DFT results

r2SCAN with the RPA's correction run on Ti₃Si in P6₃/mmc, neutral Si-site vacancy finished: energy of a vacancy of the most electronegative element with the RPA's correction = 3.94 eV
r2SCAN with the RPA's correction run on NaLiS in P4/nmm, neutral S-site vacancy finished: energy of a vacancy of the most electronegative element with the RPA's correction = 5.22 eV
r2SCAN with the RPA's correction run on trirutile magnesium antimonate, neutral O-site vacancy finished: energy of a vacancy of the most electronegative element with the RPA's correction = 4.27 eV
r2SCAN with the RPA's correction run on wolframite-type scandium niobate in P2/c, neutral O-site vacancy finished: energy of a vacancy of the most electronegative element with the RPA's correction = 6.23 eV
r2SCAN with the RPA's correction run on C49-titanium disilicide, neutral Si-site vacancy finished: energy of a vacancy of the most electronegative element with the RPA's correction = 0.74 eV
r2SCAN with the RPA's correction run on Hf₆C₅ in C2/m, neutral C-site vacancy finished: energy of a vacancy of the most electronegative element with the RPA's correction = 2.34 eV
r2SCAN with the RPA's correction run on Ta in Im-3m, neutral Ta vacancy finished: energy of a vacancy of the most electronegative element with the RPA's correction = 3.41 eV